r2SCAN meta-GGA predicts that the (100) face of orthorhombic Ag3CuIn (Pnma) (13.9 Å film) (remark: doubtful) has a DOS near E_F (about ±0.2 eV) of 0.317 states/eV per atom.
MVS predicts that rhombohedral Sr2ScBiO6 (R-3) (remark: doubtful) has a directional harmonic mean hole mass ⟨1/m_h*⟩⁻¹ of 2.994 m_0.
PET-OMat-S (machine-learned potential) gives monoclinic Hf2PdSi2 (C2/m) (remark: without LO-TO splitting) a top zone-centre optical mode of 440 cm⁻¹.
vdW-DF-C09 gives CrSb3Se4S4 (C2/m) a calculated VBM–CBM gap of 0.0 eV.
HISS predicts that the (101) face of tetragonal SrGa6 (P4/nbm) (9.5 Å film) (remark: doubtful: the cells may differ in a second way, such as a distortion that only some of them made, so their differences needn't come from the stated change) has a work function Φ of 3.9 eV.
r2SCAN50 predicts that an Y atom occupying a Ba lattice site (Y_Ba) in orthorhombic BaTi2HfO6 (Pmn21) (1 in 4) has a calculated largest E_g near the Fermi energy of 3.226 eV, a total magnetization of the cell of 9 μB and a maximum spin magnetic moment on a single atom of 1.001 μB.
r2SCAN meta-GGA predicts that a neutral Ga antisite on the Al site (Ga_Al) in tetragonal BaGaAl (P4/nmm) (24-atom cell, from the pure elements) has an E_form of -0.1 eV.
HSE06 hybrid DFT predicts that tetragonal Fe5Co3 (I4/mmm) has a calculated VBM–CBM gap of 0.0 eV.
DFT (PBEsol) predicts that Pb substituting for Al (next to 6 Al and 6 Cr) in HfCrAlC (P-6m2) (1 in 8) has a DOS near E_F (about ±0.4 eV) of 0.584 states/eV per atom, a spin polarisation of the electronic states near the Fermi level of 16.68 %, a total magnetization of the cell of 11.69 μB and a maximum spin magnetic moment on a single atom of 1.384 μB.
PBEsol+SOC gives the (100) face of tetragonal GdZnAsO (P4/nmm) (5.9 Å film) a γ_surf of 1.1 J m-2.
HSE06 hybrid DFT gives a neutral V-on-Ti antisite in TiV2N (P4/nmm) (32-atom cell) a DOS near E_F (about ±0.4 eV) of 0.532 states/eV per atom.
HSE06 hybrid DFT gives a S atom occupying a Se lattice site (S_Se) (next to 1 Mo and 2 Ti) in triclinic TiMo3Se3Te5 (P1) (1 in 6) (remark: doubtful: the average over energy may be far from the value at the Fermi level itself, and can even change the other way) a DOS near E_F (about ±0.4 eV) of 0.296 states/eV per atom.
DFT (PBEsol) gives F substituting for O (4-fold site) in GdCrO3 (Pnma) (1 in 24) (remark: not the ground state) a total magnetization of the cell of 79 μB and a maximum spin magnetic moment on a single atom of 6.843 μB.
DFT (PBEsol) gives a neutral Mg antisite on the Ni site (Mg_Ni) in C15b MgLaNi4 (24-atom cell, from the pure elements) an E_form of 0.6 eV.
r2SCAN meta-GGA gives orthorhombic Pb5SSe2Te2 (Imm2) a formation energy of -0.6 eV/atom.
r2SCAN+rVV10 predicts that the (10-10) face of rhombohedral CoAlF6 (R-3) (4.3 Å film) (remark: doubtful: the cells may differ in a second way, such as a distortion that only some of them made, so their differences needn't come from the stated change) has an EA of 8.5 eV.
PET-OMat-S (machine-learned potential) predicts that the (100) face of tetragonal Zr4PtGa (I422) (6.7 Å film) has a γ_surf of 1.7 J m-2.
DFT-LDA gives the (010) face of orthorhombic TiPtGe2 (Pmc21) (12.9 Å film) a work function Φ of 5.1 eV.
r2SCAN meta-GGA gives tetragonal LaAuZn2Ge (I4mm) an a-axis length of 4.269 Å, a cell length c of 11.06 Å, a density of 8.881 g/cm3, an avg. NN distance r_NN of 2.704 Å and a smallest interatomic separation of 2.563 Å.
r2SCAN+D3(BJ) gives tetragonal MgAg2SiS4 (I-42m) a directional harmonic mean hole mass ⟨1/m_h*⟩⁻¹ of 1.148 m_0.
vdW-DF2 predicts that the (100) face of orthorhombic HfMoGe (Pnma) (7.0 Å film) (remark: doubtful: it includes the strain energy of another functional's geometry) has a γ_surf of 2.3 J m-2.
r2SCAN meta-GGA predicts that Sn substituting for Ga (site 2 of 2) in ZnGa4Al5 (P-1) (1 in 20) has a substitutional energy of 0.7 eV.
HSE06 hybrid DFT predicts that the (010) face of orthorhombic Hf5C4N (Immm) (4.6 Å film) has a work function Φ of 2.7 eV.
WC gives rhombohedral LiFeHfTiO6 (R3) (remark: doubtful: it includes the strain energy of another functional's geometry) a LiFeTi2O6–LiFeHf2O6 mixing energy (R3 endmembers as reference) of -0.125 meV per atom.